DFT results

Crystal & Space group & Case & Method & Remark & Result & experimental value \\
\hline
rhombohedral C5 Mo1 Nb2 Ta2 & #166 & +1% biaxial strain in the (0001) plane & PBE & - & cell volume per atom 11.2 A^3/atom & - \\
cubic rubidium aluminate (RbAlO2) & #227 & +1.6% biaxial strain in the (111) plane & HSE06@PBE & - & calculated band-gap energy 4.89 eV & - \\
monoclinic Al1 Au1 Cl4 & #12 & at 4 GPa & PBE+D3(BJ) & - & effective mass of electrons 0.43 m_0 & - \\
tetragonal Al1 O3 Sb1 & #99 & - & rSCAN & - & effective mass of electrons 0.34 m_0 & - \\
Ti4Si3Ge & P2/m & - & PET-OMat-S (machine-learned potential) & without LO-TO splitting & ω_max(Γ) 373 1/cm & - \\
monoclinic La1 Lu1 Nb1 O8 Ta1 & #3 & - & r²SCAN & - & harmonic average of the effective mass of holes over crystal directions 1.996 m_0 & - \\
MnO2 & Fd-3m & -2.25% biaxial strain in the (001) plane, other dimensions held & PBEsol & - & total magnetic moment per atom 1.00 Bohr magnetons per atom & - \\
monoclinic In6 N5 P1 & #8 & - & PET-OMat-S (machine-learned potential) & without LO-TO splitting & ω_max(Γ) 540 1/cm & - \\
HfZr3N4 & Pm-3m & - & PBEsol & - & average DOS within approximately ±0.2 eV of the Fermi level 0.322 states/eV per atom; shear modulus (VRH average) 164.4 GPa; isotropic Young's modulus in the Voigt–Reuss–Hill (VRH) scheme 411.1 GPa; elastic tensor component C11 612.0 GPa; elastic tensor component C12 105.4 GPa; elastic tensor component C44 122.2 GPa & - \\
gamma-dimagnesium silicate & - & -0.8% uniaxial strain along [110] & LDA & - & effective mass of electrons 0.40 m_0 & - \\
rock salt lead monosulfide & - & - & GW (G0W0 from PBE) & - & calculated minimum direct band gap 0.780 eV & smallest direct gap = 0.41 eV (rocksalt, 300 K, direct) \\
monoclinic Al1 C1 N2 Ta2 & #6 & - & MACE-MPA-0 (machine-learned potential) & - & E_form -0.46 eV/atom & - \\
orthorhombic O9 Pb3 Sn2 Zr1 & #35 & - & MACE-MPA-0 (machine-learned potential) & - & minimum optical phonon frequency ω_min at the Γ point (imaginary modes negative) -64.00 1/cm & - \\
BaSr2Nb3O9 & P4/mmm & - & r²SCAN & - & cell volume per atom 13.4 A^3/atom & - \\
tetragonal Al1 Cu1 Ni1 Ti1 & #99 & - & PET-OMat-S (machine-learned potential) & without LO-TO splitting & ω_max(Γ) 291 1/cm & - \\
monoclinic Co1 Ni2 Pd1 Si8 & #8 & -1.6% biaxial strain in the (001) plane & MACE-MPA-0 (machine-learned potential) & - & cell volume per atom 13.8 A^3/atom & - \\